{"compound": "a-GaZnO (Ga:Zn = 1:1)", "system": "Zn atom (bonded to 4 O; 3.22 Å from the defect) at an O vacancy with one H 3.9 Å away (charge -1; as H on metal; the missing O was bonded to 3 Ga; the metals nearest to the vacant site are Ga at 1.3 Å, Ga at 1.5 Å, Zn at 1.8 Å, Zn at 3.2 Å and Zn at 3.3 Å)", "method": "r2SCAN", "remark": "such values missed their lab check; a learned potential made the glass; metals trap two of the electrons", "quadrupole coupling C_Q of ⁶⁷Zn [MHz]": -13.0, "field-gradient asymmetry η": 0.85}
{"compound": "amorphous phase of In-Ga-Zn-O with 2:1:3 cation stoichiometry", "system": "Zn atom (neighbours O at 1.98, 1.99 and 2.00 Å; H at 1.61 Å; nearest metal Zn at 2.71 Å; 1.61 Å from the defect) at interstitial H (charge -1; as H on metal; nearest metals Zn at 1.6 Å, In at 1.9 Å, In at 3.1 Å, In at 3.3 Å and Zn at 3.5 Å)", "method": "HSE06 on r²SCAN geometries", "remark": "such values missed their lab check; a learned potential made the glass; usually not the lowest form at this charge", "quadrupole coupling C_Q of ⁶⁷Zn [MHz]": -12.4, "field-gradient asymmetry η": 0.63}
{"compound": "underdense amorphous InGaZnO4 of density 4.75 g/cm³", "system": "Zn atom (bonded to 3 O and 1 H; to 4 O without the defect; 1.90 Å from the defect) at an O vacancy holding two H (charge 0; as two H on metals; the missing O was bonded to 1 In and 3 Zn; nearest metals Zn at 1.8 Å, In at 1.9 Å, Zn at 2.0 Å, Zn at 3.2 Å and Zn at 3.2 Å)", "method": "r2SCAN", "remark": "such values missed their lab check; a learned potential made the glass; includes a lasting rearrangement of the glass", "quadrupole coupling C_Q of ⁶⁷Zn [MHz]": -41.2, "field-gradient asymmetry η": 0.61}
{"compound": "a-InZnO (In:Zn = 1:3)", "system": "Zn atom (bonded to 4 O; 3.80 Å from the defect) at an O vacancy holding one H (charge -1; as H on metal; the missing O was bonded to 1 In and 3 Zn; nearest metals Zn at 1.5 Å, Zn at 1.9 Å, In at 2.2 Å, Zn at 2.7 Å and Zn at 2.9 Å)", "method": "HSE06 on r²SCAN geometries", "remark": "such values missed their lab check; a learned potential made the glass; it may ionize in a larger cell; metals trap two of the electrons, and in HSE06 such forms are almost never as stable as charge +1", "quadrupole coupling C_Q of ⁶⁷Zn [MHz]": -16.3}
{"compound": "a-InZnO (In:Zn = 1:2)", "system": "Zn atom (bonded to 4 O; 3.77 Å from the defect) at an O vacancy with two H 4.1 and 4.2 Å away (charge 0; as two H on metals; the missing O was bonded to 4 In; the metals nearest to the vacant site are In at 2.3 Å, In at 2.6 Å, In at 2.6 Å, In at 2.8 Å and Zn at 3.0 Å)", "method": "r2SCAN", "remark": "such values missed their lab check; a learned potential made the glass", "quadrupole coupling C_Q of ⁶⁷Zn [MHz]": -12.4, "field-gradient asymmetry η": 0.37}
{"compound": "amorphous phase of In-Ga-Zn-O with 1:1:2 cation stoichiometry", "system": "Zn atom (bonded to 4 O; 1.88 Å from the defect) at an O vacancy (charge +2; the missing O was bonded to 4 Zn; nearest metals Zn at 1.9 Å, Zn at 2.2 Å, Zn at 2.4 Å, Zn at 2.7 Å and Zn at 2.9 Å)", "method": "LAK on r²SCAN geometries", "remark": "such values missed their lab check; a learned potential made the glass", "quadrupole coupling C_Q of ⁶⁷Zn [MHz]": 42.7}
{"compound": "a-GaZnO (Ga:Zn = 1:2)", "system": "Zn atom (bonded to 4 O at 1.91 to 2.26 Å), non-defective cell, melt-quench realization 5", "method": "HSE06 on r²SCAN geometries", "remark": "such values missed their lab check; a learned potential made the glass", "quadrupole coupling C_Q of ⁶⁷Zn [MHz]": 33.4}
{"compound": "a-InZnO (In:Zn = 2:1)", "system": "Zn atom (bonded to 4 O; 3.20 Å from the defect) at interstitial H (charge +1; as a hydroxyl; nearest metals In at 2.6 Å, Zn at 2.6 Å, In at 2.7 Å, In at 2.7 Å and In at 3.0 Å)", "method": "r2SCAN", "remark": "such values missed their lab check; a learned potential made the glass; includes a lasting rearrangement of the glass", "quadrupole coupling C_Q of ⁶⁷Zn [MHz]": 18.9, "field-gradient asymmetry η": 0.81}
{"compound": "a-InZnO (In:Zn = 5:1)", "system": "Zn atom (bonded to 4 O; 2.70 Å from the defect) at an O vacancy holding one H (charge -1; as H on metal; the missing O was bonded to 3 In; nearest metals In at 1.7 Å, In at 1.9 Å, In at 2.3 Å, Zn at 3.0 Å and In at 3.8 Å)", "method": "r2SCAN", "remark": "such values missed their lab check; a learned potential made the glass; it may ionize in a larger cell; metals trap two of the electrons, and in HSE06 such forms are almost never as stable as charge +1", "quadrupole coupling C_Q of ⁶⁷Zn [MHz]": -22.5, "field-gradient asymmetry η": 0.27}
{"compound": "amorphous phase of In-Ga-Zn-O with 10:1:1 cation stoichiometry", "system": "Zn atom (bonded to 4 O at 1.95 to 2.12 Å), non-defective cell, melt-quench realization 5", "method": "HSE06 on r²SCAN geometries", "remark": "such values missed their lab check; a learned potential made the glass", "quadrupole coupling C_Q of ⁶⁷Zn [MHz]": -25.2}
{"compound": "a-GaZnO (Ga:Zn = 1:5)", "system": "Zn atom (bonded to 4 O at 1.91 to 2.40 Å), non-defective cell, melt-quench realization 5", "method": "r2SCAN", "remark": "such values missed their lab check; a learned potential made the glass", "quadrupole coupling C_Q of ⁶⁷Zn [MHz]": 44.0, "field-gradient asymmetry η": 0.23}
{"compound": "amorphous In-Ga-Zn oxide (In:Ga:Zn = 5:1:3)", "system": "Zn atom (bonded to 5 O; 3.29 Å from the defect) at an O vacancy holding one H (charge +1; as H on metal; the missing O was bonded to 2 In and 2 Zn; nearest metals Zn at 1.9 Å, Zn at 2.0 Å, In at 2.2 Å, In at 2.4 Å and Ga at 3.3 Å)", "method": "r2SCAN", "remark": "such values missed their lab check; a learned potential made the glass", "quadrupole coupling C_Q of ⁶⁷Zn [MHz]": -17.5, "field-gradient asymmetry η": 0.72}
{"compound": "amorphous In-Zn oxide (In:Zn = 1:1)", "system": "Zn atom (bonded to 4 O at 1.92 to 2.10 Å), defect-free, quenched sample 5", "method": "r2SCAN", "remark": "such values missed their lab check; a learned potential made the glass", "quadrupole coupling C_Q of ⁶⁷Zn [MHz]": 18.5, "field-gradient asymmetry η": 0.48}
{"compound": "amorphous In-Zn oxide (In:Zn = 1:5)", "system": "Zn atom (bonded to 3 O; to 4 O without the defect; 2.74 Å from the defect) at an O vacancy with one H 2.7 Å away (charge -1; as H on metal; the missing O was bonded to 4 Zn; the metals nearest to the vacant site are Zn at 1.6 Å, Zn at 1.7 Å, Zn at 1.7 Å, Zn at 2.8 Å and Zn at 3.1 Å)", "method": "LAK on r²SCAN geometries", "remark": "such values missed their lab check; a learned potential made the glass; metals trap two of the electrons, and in HSE06 such forms are almost never as stable as charge +1", "quadrupole coupling C_Q of ⁶⁷Zn [MHz]": 54.5}
{"compound": "amorphous phase of In-Ga-Zn-O with 1:3:6 cation stoichiometry", "system": "Zn atom (bonded to 4 O; 2.21 Å from the defect) at an O vacancy (charge +2; the missing O was bonded to 1 In, 1 Ga and 2 Zn; nearest metals Ga at 2.2 Å, Zn at 2.2 Å, Zn at 2.3 Å, In at 2.5 Å and Zn at 2.9 Å)", "method": "r2SCAN", "remark": "such values missed their lab check; a learned potential made the glass", "quadrupole coupling C_Q of ⁶⁷Zn [MHz]": 23.4, "field-gradient asymmetry η": 0.32}
{"compound": "amorphous phase of In-Ga-Zn-O with 2:1:2 cation stoichiometry", "system": "Zn atom (bonded to 4 O; 3.54 Å from the defect) at interstitial H (charge -1; as a hydroxyl; nearest metals Zn at 2.4 Å, Zn at 2.5 Å, In at 2.7 Å, In at 2.9 Å and In at 3.0 Å)", "method": "LAK on r²SCAN geometries", "remark": "such values missed their lab check; a learned potential made the glass; it may ionize in a larger cell; metals trap two of the electrons, and in HSE06 such forms are almost never as stable as charge +1; includes a lasting rearrangement of the glass", "quadrupole coupling C_Q of ⁶⁷Zn [MHz]": 22.0}
{"compound": "amorphous phase of In-Ga-Zn-O with 3:2:1 cation stoichiometry", "system": "Zn atom (bonded to 4 O at 1.88 to 2.03 Å), non-defective cell, melt-quench realization 5", "method": "HSE06 on r²SCAN geometries", "remark": "such values missed their lab check; a learned potential made the glass", "quadrupole coupling C_Q of ⁶⁷Zn [MHz]": -23.7}
{"compound": "amorphous phase of In-Ga-Zn-O with 3:1:1 cation stoichiometry", "system": "Zn atom (bonded to 5 O; 2.54 Å from the defect) at interstitial H (charge -1; as a hydroxyl; nearest metals Ga at 2.4 Å, Zn at 2.5 Å, In at 2.6 Å, In at 2.8 Å and In at 2.9 Å)", "method": "HSE06 on r²SCAN geometries", "remark": "such values missed their lab check; a learned potential made the glass; it may ionize in a larger cell; metals trap two of the electrons, and in HSE06 such forms are almost never as stable as charge +1; includes a lasting rearrangement of the glass", "quadrupole coupling C_Q of ⁶⁷Zn [MHz]": -15.6}
{"compound": "amorphous phase of In-Ga-Zn-O with 5:1:6 cation stoichiometry", "system": "Zn atom (bonded to 5 O at 1.98 to 2.47 Å), non-defective cell, melt-quench realization 6", "method": "r2SCAN", "remark": "such values missed their lab check; a learned potential made the glass", "quadrupole coupling C_Q of ⁶⁷Zn [MHz]": -22.6, "field-gradient asymmetry η": 0.77}
{"compound": "amorphous In-Ga-Zn oxide (In:Ga:Zn = 2:3:1)", "system": "Zn atom (bonded to 4 O; 2.52 Å from the defect) at interstitial H (charge +1; as a hydroxyl; nearest metals Ga at 2.3 Å, Zn at 2.5 Å, In at 2.6 Å, Ga at 3.0 Å and In at 3.2 Å)", "method": "r2SCAN", "remark": "such values missed their lab check; a learned potential made the glass", "quadrupole coupling C_Q of ⁶⁷Zn [MHz]": 16.8, "field-gradient asymmetry η": 0.88}
{"compound": "amorphous phase of In-Ga-Zn-O with 1:2:1 cation stoichiometry", "system": "Zn atom (bonded to 4 O; 3.16 Å from the defect) at an O vacancy holding two H (charge +2; as one H on metal and a hydroxyl; the missing O was bonded to 2 Ga and 1 Zn; nearest metals Ga at 1.7 Å, Zn at 2.1 Å, Ga at 2.9 Å, Ga at 3.1 Å and Zn at 3.3 Å)", "method": "HSE06 on r²SCAN geometries", "remark": "such values missed their lab check; a learned potential made the glass; includes a lasting rearrangement of the glass", "quadrupole coupling C_Q of ⁶⁷Zn [MHz]": -29.8}